Simulation summary

2×1-reconstructed Si(001) with rebonded SB steps, otherwise H-terminated, reaction PH2C(CH3)3(g) → PHC(CH3)3* + H* (dissociative adsorption) at two neighbouring rebonded atoms at a step's foot (bare Si and bare Si), 4.73 nm² cell by RPBE//r²SCAN+rVV10 (remark: r2SCAN+rVV10 missed its lab check on barriers) → energy barrier measured from the adsorbed state 0.20 eV, TS energy vs. separated reactants -0.55 eV, ΔE‡_rev 1.31 eV
pristine TiN(100), reaction MoOCl4 → MoOCl3* + Cl*, 1.16 nm² cell by r²SCAN+rVV10 (remark: this method missed its lab check on barriers; other bonds change too; the adsorbed molecule has a nearly broken bond) → reaction barrier from the adsorbed state 0.66 eV
monoclinic HfO2(-111) with hydroxyl coverages of 2.3 OH/nm² (terminal) and 2.3 OH/nm² (bridging), reaction O-H* + SiMe3(NEt2) → O-SiMe3* + HNEt2 (first ligand exchange), 1.31 nm² cell by RPBE//r²SCAN+rVV10 (remark: r2SCAN+rVV10 missed its lab check on barriers; a lower path may exist) → energy barrier measured from the adsorbed state 1.30 eV, TS energy vs. separated reactants 1.82 eV, reverse barrier from the adsorbed products 1.04 eV, ΔE‡_overall, largest rise from any state to a subsequent one, desorption step included 1.82 eV
W native oxide, modeled as a-WO3 with 4.1 OH/nm², reaction O-H* + Ru(cymene)(chd) → O-Ru(chd)(cymene·H)* (Ru(cymene)(chd) = (1,3-cyclohexadiene)(p-cymene)ruthenium), 1.46 nm² cell by HSE06-D3(BJ)//r²SCAN+rVV10 (remark: r2SCAN+rVV10 missed its lab check on barriers; a lower path may exist; an electron probably moves on adsorption; its electronic state is in doubt; one patch of a glass that a learned potential made; the adsorbed molecule is an ion) → reaction barrier from the adsorbed state 2.03 eV
a-Ta2O5 with a surface OH coverage of 4.7 per nm², reaction SiMe2(NMe2)2 → SiMe2(NMe2)* + NMe2* (SiMe2(NMe2)2 = bis(dimethylamino)dimethylsilane), 1.27 nm² cell by HSE06-D3(BJ)//r²SCAN+rVV10 (remark: r2SCAN+rVV10 missed its lab check on barriers; one patch of a glass that a learned potential made; the slab has a lower form) → reaction barrier from the adsorbed state 1.02 eV, apparent activation energy relative to the separated reactants -0.47 eV
amorphous Al2O3 with 7.2 OH per nm², reaction O-H* + Ru(C6H6)(chd) → O-Ru(chd)(C6H6·H)* (Ru(C6H6)(chd) = (benzene)(1,3-cyclohexadiene)ruthenium), 1.11 nm² cell by optB88-vdW//r²SCAN+rVV10 (remark: r2SCAN+rVV10 missed its lab check on barriers; a lower path may exist; includes a surface proton's move; one patch of a glass that a learned potential made; the slab has a lower form) → reaction barrier from the adsorbed state 1.90 eV
SnF4 surface with (001) orientation, ligand transfer F* + TiCl4 → Cl* + TiFCl3, which hands Cl to a top Sn atom (originally bonded to 6 F), 1.65 nm² cell by ωB97M-V//r²SCAN+rVV10 (remark: r2SCAN+rVV10 missed its lab check on barriers) → energy barrier from the adsorbed state 0.34 eV, ETS relative to the separated reactants -0.10 eV, reverse barrier from the adsorbed products 1.06 eV, max_(i<j) (Ej − Ei) along the reaction path, including desorption 0.56 eV
pristine Ru(0001), reaction [C4H9S]* + Hf(NO3)4 → NO3* + [C4H9S]Hf(NO3)3 at a full inhibitor layer of butanethiol (bound by BuSH → C4H9S* + ½ H2; 5.7 per nm²), 1.57 nm² cell by r²SCAN+rVV10 (remark: not checked against measurements; from a constrained structure, not a true saddle; the adsorbed precursor is ionized, so this holds only at about one per cell) → reaction barrier from the adsorbed state 3.96 eV
α-cristobalite SiO2(101) with 2.4 OSiMe3 and 2.4 OH per nm², etch step (*O)Si(CH3)3 + HCl(g) → (*O)SiCl(CH3)2 + CH4(g) (HCl replacing CH3), 1.63 nm² cell by ωB97M-V//r²SCAN+rVV10 (remark: r2SCAN+rVV10 missed its lab check on barriers) → energy barrier from the adsorbed state 1.87 eV, ETS relative to the separated reactants 1.42 eV, reverse barrier from the adsorbed products 2.85 eV, max_(i<j) (Ej − Ei) along the reaction path, including desorption 1.87 eV
amorphous Si3N4 with 4.3 NH2 and 4.3 NH per nm², reaction N-H* + Si2H6 → N-SiH2(SiH3)* + H2, 1.16 nm² cell by HSE06-D3(BJ)//r²SCAN+rVV10 (remark: r2SCAN+rVV10 missed its lab check on barriers; a lower path may exist; its edge-sharing tetrahedra may be unusually reactive; one patch of a glass that a learned potential made; the slab has a lower form) → reaction barrier from the adsorbed state 1.37 eV, apparent activation energy relative to the separated reactants 0.72 eV
H-passivated 4H-SiC(0001), reaction AlCH3(g) + H* → AlH(CH3)* (insertion in a surface bond) at a surface Si atom, 0.98 nm² cell by rev-vdW-DF2//r²SCAN+rVV10 (remark: not checked against measurements) → energy barrier measured from the adsorbed state 0.49 eV, TS energy vs. separated reactants 0.25 eV, reverse reaction barrier measured from an intermediate 1.46 eV, ΔE‡_overall, largest rise from any state to a subsequent one 0.49 eV
H-terminated Ge(100)-(2×1) (one H per dimer atom), etch step (*Ge)2(*GeH)GeH + H2O(g) + H2O(g) → (*Ge)2(*GeH)Ge(OH) + H2(g) + H2O(g) (H2O replacing H, with a second H2O as the proton's relay), 1.28 nm² cell by HSE06-D3(BJ)//r²SCAN+rVV10 with a CCSD(T) cluster correction (remark: r2SCAN+rVV10 missed its lab check on barriers) → activation energy Ea with respect to the adsorbed reactant state 2.16 eV, ETS (relative to separated reactants) 1.58 eV, reverse barrier from the adsorbed products 2.02 eV, ΔE_overall (maximum of later-state minus earlier-state energy, incl. desorption) 2.16 eV
clean C54-TiSi2(001), reaction RuCp2 → C10H9Ru* + H* (by C-H scission, with further changes of bonds; RuCp2 = bis(cyclopentadienyl)ruthenium), 1.57 nm² cell by optB88-vdW//r²SCAN+rVV10 (remark: r2SCAN+rVV10 missed its lab check on barriers; a higher saddle may lie on the way; includes a rearrangement of the surface; other bonds change too; the adsorbed molecule has a nearly broken bond; the slab has a lower form) → reaction barrier from the adsorbed state 0.34 eV
model native oxide of Mo: a-MoO3, 4.1 OH nm⁻², reaction C6H11O* + H* → C6H12O at a full inhibitor layer of 3-hexyne (bound by hexyne + H* → C6H11*; 2.7 per nm²), 1.46 nm² cell by HSE06-D3(BJ)//r²SCAN+rVV10 (remark: r2SCAN+rVV10 missed its lab check on layers' densities and losses; one patch of a glass that a learned potential made; the reference surface relaxed to a lower form) → activation barrier 1.33 eV, reaction energy ΔE, products in the adsorbed state 0.87 eV, E_rxn, separated final state 2.52 eV, E_des of the gaseous product 1.65 eV
clean Ge(001)-2x1, reaction P (adatom) + Ge (top layer) → P (top layer) + Ge (adatom) (an adatom's exchange into the top layer), 2.56 nm² cell by rev-vdW-DF2//r²SCAN+rVV10 (remark: not checked against measurements) → activation energy 0.47 eV, ΔE‡_rev 0.72 eV
amorphous InGaZnO4 surface with 6.9 OH nm⁻², etch step HCl(g) → Cl (held as an anion, near the surface but with no covalent bond to it) + H (on 1 O) (HCl splitting its H-Cl bond, starting over Ga and O), 1.16 nm² cell by r²SCAN+rVV10 (remark: not checked against measurements; a lower path may exist; no saddle was found; one patch of a glass that a learned potential made; the surface is metastable, as it has a lower form) → Ea from the initial state of the path 0.00 eV
otherwise clean GaAs(110) surface, reaction H2(g) + CH3* → H* + CH4(g) (exchange with a surface group; the molecule's H atom bonds to the surface group's C atom, and the rest of the molecule stays on the surface) at a surface Ga atom, a neighbouring As bears H, 1.35 nm² cell by HSE06-D3(BJ)//r²SCAN+rVV10 (remark: not checked against measurements) → energy barrier measured from the adsorbed state 1.43 eV, TS energy vs. separated reactants 1.31 eV, reverse barrier from the adsorbed products 1.56 eV, ΔE‡_overall, largest rise from any state to a subsequent one, desorption step included 1.43 eV
Cl-covered Si(001)-2×1, reaction H2(g) + Cl* → H* + HCl(g) (exchange with a surface group; the two bonds swap partners) at a surface Ge atom next to Si, 2.36 nm² cell by HSE06-D3(BJ)//r²SCAN+rVV10 (remark: not checked against measurements; other bonds change too) → energy barrier measured from the adsorbed state 1.74 eV, TS energy vs. separated reactants 1.69 eV, reverse barrier from the adsorbed products 1.35 eV